Computed values

## ordered Si0.5Ge0.5 [Pmma], -2.4% uniaxial strain along [001]
DFT (LDA) results
calculated direct gap E_g,dir: 0.405 eV

## TaMoS2Se2 [P3m1]
PBE+D3(BJ) results
cell volume per atom: 19 Å³ per atom

## PdNiSi2 [P21], +1% biaxial strain in the (010) plane, other dimensions held
DFT-PBE results
density of states within about 0.2 eV of the Fermi energy: 0.339 states/eV per atom
ΔE vs. the undeformed cell: 2.616 meV/atom
avg. in-plane stress (+ = tension): 3.115 GPa

## VZr2F11 [Ibam]
PBE+U results
total magnetic moment per atom: 0.1 Bohr magnetons per atom